First-principles data

At the ωB97M-V/SMD//B3LYP-D4 level, the first transition state in the aqueous cleavage of the Si-O bond of SiH3-OH by acid hydrolysis with H3O⁺ (3 further explicit waters, etchant at 1 mol/L, associative path; at this point: Si-O forms and H transfer) shows a WBI(Si–O_leaving) of 0.60, a charge of the central Si in Knizia's intrinsic atomic orbital scheme of 1.01 e, a partial charge on the leaving oxygen from intrinsic atomic orbital analysis of -0.79 e and a Wiberg bond index (WBI) for the incipient Si–O bond of 0.14.